Simulation summary

Ca2Pd3Al (R-3m) was studied in DFT (PBEsol), where its density equals 6.41 g/cm³, its energy above competing phases equals -47 meV/atom and its states at Fermi level equals 0.41 per eV per atom.